Simulation summary

PET-OMat-S (machine-learned potential) run on Li2BaSe2 (space group P-3m1) finished: frequency of the lowest Γ-point optical mode (negative values denote imaginary frequencies) = 93.86 cm⁻¹
rVV10 run on TaS2 (space group R-3m), -1.6% uniaxial strain along [1-100] finished: frequency of the lowest Γ-point optical mode (negative values denote imaginary frequencies) = 205.5 cm⁻¹
r²SCAN run on tetragonal Mg3Zn2Te5 (space group I-4m2), uniaxially strained by +0.75% along [001] finished: frequency of the lowest Γ-point optical mode (negative values denote imaginary frequencies) = 35.16 cm⁻¹, average high-frequency dielectric constant = 5.973, direction-averaged n(0) = 2.444, birefringence (ne − no) = -0.031
r²SCAN run on rhombohedral double perovskite Ba2BiSbO6 finished: frequency of the lowest Γ-point optical mode (negative values denote imaginary frequencies) = 24.36 cm⁻¹, average high-frequency dielectric constant = 4.901, direction-averaged n(0) = 2.214, birefringence (ne − no) = -0.032
HSE run on kesterite Cu2ZnGeS4, +3% (100) biaxial strain, out-of-plane dimension fixed finished: frequency of the lowest Γ-point optical mode (negative values denote imaginary frequencies) = 74.81 cm⁻¹
PET-MAD-S 1.6 (machine-learned potential) run on KGaSnS4 (space group I-4) finished: frequency of the lowest Γ-point optical mode (negative values denote imaginary frequencies) = 73.95 cm⁻¹
PBEsol0 run on rhombohedral ThOsH6 (space group R-3m), pressurized to 2 GPa finished: frequency of the lowest Γ-point optical mode (negative values denote imaginary frequencies) = 72.52 cm⁻¹
r²SCAN run on Hg2SnSiAs4 (space group I-4) finished: frequency of the lowest Γ-point optical mode (negative values denote imaginary frequencies) = 24.24 cm⁻¹